Calculated properties

[ωB97M-V with measured sublimation enthalpies and rev-vdW-DF2's formation energy of the solid] reaction ScCl3(g) + 7 SiHCl3(g) → ScSi(s) + 6 SiCl4(g) + 7/2 H2(g) (remark: this method missed its lab check): reaction enthalpy at 298 K = 0.04 eV
[CCSD(T) with measured sublimation enthalpies and rev-vdW-DF2's formation energy of the solid] reaction Ti(C6H6)2(g) + 4 SiH3Cl(g) → TiSi2(s) + C6H6(g) + 2 SiCl2(g) + 3 C2H2(g) + 6 H2(g): reaction enthalpy at 298 K = 7.14 eV
[ωB97M-V with measured sublimation enthalpies] reaction Ru(PhEt)(chd)(g) + 28 H2O(g) → Ru(s) + 14 CO2(g) + 37 H2(g), PhEt: ethylbenzene, chd: 1,3-cyclohexadiene (remark: this method missed its lab check): reaction enthalpy at 298 K = 11.47 eV
[CCSD(T) with measured sublimation enthalpies and rev-vdW-DF2's formation energy of the solid] reaction Ni(CH2CHCH2)2(g) + 2 SiH3CH3(g) → NiSi2(s) + 3 C2H4(g) + C2H2(g) + 4 H2(g): reaction enthalpy at 298 K = 1.77 eV
[ωB97M-V with measured sublimation enthalpies and rev-vdW-DF2's formation energy of the solid] the reaction 2 Ni(iPr-dad)2(g) + 3 AlH3(N(CH3)3)(g) → Ni2Al3(s) + 3 N(CH3)3(g) + 32/3 CH3CCH(g) + 19/6 H2(g) + 8 NH3(g), iPr-dad: 1,4-diisopropyl-1,4-diazabutadiene (remark: this method missed its lab check): reaction enthalpy at 298 K = 13.72 eV
[ωB97M(2) with measured sublimation enthalpies] reaction WBr5(g) + 5/2 CH3OH(g) → W(s) + 5/2 HCHO(g) + 5 HBr(g) (remark: the same calculation in ωB97M-V missed its lab check): reaction enthalpy at 298 K = 3.12 eV
[CCSD(T) with measured sublimation enthalpies] reaction Ir(hfac)(CO)2(g) + 3 CH3OH(g) → Ir(s) + 3/2 C2H2(g) + 7 CO(g) + 2 H2(g) + 6 HF(g), hfac: hexafluoroacetylacetonate: reaction enthalpy at 298 K = 4.35 eV
[ωB97M-V with measured sublimation enthalpies] reaction Co(acac)2(g) + 9/5 SiH4(g) → Co(s) + 9/5 SiH3OC(CH3)(CHC(CH3)(O))(g) + 1/5 CO2(g) + 4/5 CH4(g), acac: acetylacetonate (remark: this method missed its lab check): reaction enthalpy at 298 K = -1.46 eV
[ωB97M(2) with measured sublimation enthalpies] the reaction Pt(CH3)2(CO)2(g) + O2(g) → Pt(s) + 4 CO(g) + 3 H2(g) (remark: the same calculation in ωB97M-V missed its lab check): reaction enthalpy at 298 K = -1.88 eV
[ωB97M(2) with measured sublimation enthalpies] reaction Cu(P(CH3)3)Cp(g) + 23/2 O3(g) → Cu(s) + P(CH3)3(g) + 4 CO2(g) + CO(g) + 23/2 O2(g) + 5/2 H2O(g) (remark: the same calculation in ωB97M-V missed its lab check): reaction enthalpy at 298 K = -45.72 eV
[ωB97M(2) with measured sublimation enthalpies] reaction Rh(MeCp)(chd)(g) + 5/4 chd(g) → Rh(s) + 13/4 C6H6(g) + 11/4 H2(g), chd: 1,3-cyclohexadiene (remark: the same calculation in ωB97M-V missed its lab check): reaction enthalpy at 298 K = -0.38 eV
[ωB97M(2) with measured sublimation enthalpies] reaction Ni(iPr-dad)2(g) + 4 H2(g) → Ni(s) + 2 CH3CHCH2(g) + 4 HCN(g) + 6 CH4(g), iPr-dad: 1,4-diisopropyl-1,4-diazabutadiene (remark: the same calculation in ωB97M-V missed its lab check): reaction enthalpy at 298 K = 1.24 eV